BaSbO$_{3}$ (space group R-3), -2.25% biaxial strain in the (11-20) plane, other dimensions held by HSE06 -> wavenumber of the lowest-lying optical phonon at the Brillouin zone centre (negative if imaginary) 46.96 1/cm
Mg$_{2}$MoO$_{5}$ (space group Cmcm) by r2SCAN -> wavenumber of the lowest-lying optical phonon at the Brillouin zone centre (negative if imaginary) -155.0 1/cm, average electronic part of the relative permittivity 4.354, n$_{∞}$ (orientational average) 2.087
AlHf$_{2}$Ti (space group P4/mmm), on the lattice of HgHf2Ti by HISS -> wavenumber of the lowest-lying optical phonon at the Brillouin zone centre (negative if imaginary) 90.08 1/cm
Cd$_{2}$Mg$_{2}$SeTe$_{3}$ (space group R3m) by PET-OMAD-S (machine-learned potential) -> wavenumber of the lowest-lying optical phonon at the Brillouin zone centre (negative if imaginary) 24.89 1/cm
BaCaF2 (space group R-3m) by PBEsol -> wavenumber of the lowest-lying optical phonon at the Brillouin zone centre (negative if imaginary) 106.0 1/cm
SnGe$_{4}$C (space group I-4m2), at 3 GPa by r2SCAN -> wavenumber of the lowest-lying optical phonon at the Brillouin zone centre (negative if imaginary) 54.35 1/cm
CuHf$_{2}$As$_{3}$ (space group P-4m2) by r2SCAN -> wavenumber of the lowest-lying optical phonon at the Brillouin zone centre (negative if imaginary) 60.41 1/cm
ZrTe (zirconium monotelluride) (space group P-6m2), +2.4% biaxial strain in the (10-10) plane by r2SCAN -> wavenumber of the lowest-lying optical phonon at the Brillouin zone centre (negative if imaginary) 179.1 1/cm
Be2Zn3Se4Te (space group Imm2) by r2SCAN -> wavenumber of the lowest-lying optical phonon at the Brillouin zone centre (negative if imaginary) 53.98 1/cm, average electronic part of the relative permittivity 6.369, n$_{∞}$ (orientational average) 2.524
Ti$_{2}$MoAl$_{5}$ (space group Pmm2) by MACE-MPA-0 (machine-learned potential) -> wavenumber of the lowest-lying optical phonon at the Brillouin zone centre (negative if imaginary) 137.1 1/cm
Ba4SbTe2Cl (space group I4/mmm) by LDA -> wavenumber of the lowest-lying optical phonon at the Brillouin zone centre (negative if imaginary) 39.67 1/cm
ZnCrF6 (space group R-3) by PBEsol -> wavenumber of the lowest-lying optical phonon at the Brillouin zone centre (negative if imaginary) 110.8 1/cm